Simulation summary

[DFT (LDA)] V2W (space group I4/mmm, no. 139), neutral point defect Va_{W}, 27-atom cell, V-rich (remark: doubtful: it includes the strain energy of another functional's geometry): formation energy E_f = 3.7 eV